Simulation summary

According to PET-OMat-S (machine-learned potential), Ti2VZrSi4 (space group Pmmm, no. 47) has a volume of 15.2 Å³/atom.
According to GGA-PBEsol, ScCu3AlO6 (space group R3m) has a volume of 10.9 Å³/atom.
At the PET-OMat-S+D3(BJ) (machine-learned potential) level, Mg2SiS4 (space group P-3m1, no. 164) (+2% [11-20] uniaxial strain) shows a volume of 19.6 Å³/atom.
At the PET-MAD-S 1.6 (machine-learned potential) level, La4RhZn3 (space group Pmm2) (remark: doubtful: it relaxed to a cell whose proportions differ from the given one's by over 8%) shows a volume of 26.1 Å³/atom.